Calculated properties

O vacancy with Mg in place of Hf beside it near the interface of amorphous HfO2 on amorphous In2O3, within non-crystalline In₂O₃, 0.6 Å from interface no. 1; DFT (r2SCAN) (remark: one site in one model; a metastable level in HSE06; the glass itself may hold the carrier; a nearby site is lower; a lower state of another sort isn't counted; the same calculation in HSE06 missed its lab check); (+1/0) charge transition level above the VBM of amorphous In₂O₃ 0.49 eV